Calculated properties

Pt$_6$SrB$_2$ (P6/mmm); HSE12s; calculated band gap E$_g$: 0.00 eV
Ga$_6$ScHf$_2$La$_3$ (Cmmm); r2SCAN; calculated band gap E$_g$: 0.00 eV
NbOsSb (F-43m); HSE12; calculated band gap E$_g$: 1.20 eV
L12 Pt$_3$Mn, biaxial ε$_∥$ = -1%, (111) plane; HSE06; calculated band gap E$_g$: 0.00 eV